First-principles data

Compound & Symmetry & Functional & Result \\
\hline
KMgH2(BH4) & Cmcm & hybrid DFT (HSE06) & calculated smallest direct band-gap energy E$_{g}$,dir 4.70 eV \\
cubic As1 La3 Te3 & P2$_{1}$3 & hybrid DFT (HSE06) & calculated smallest direct band-gap energy E$_{g}$,dir 1.32 eV \\
monoclinic Al1 Cd2 O6 Ta1 & P2$_{1}$/c & hybrid DFT (HSE06) & calculated smallest direct band-gap energy E$_{g}$,dir 4.09 eV \\
rhombohedral H9 Ir2 K3 & R-3c & hybrid DFT (HSE06) & calculated smallest direct band-gap energy E$_{g}$,dir 3.69 eV; calculated band-gap energy (incl. SOC) 3.55 eV \\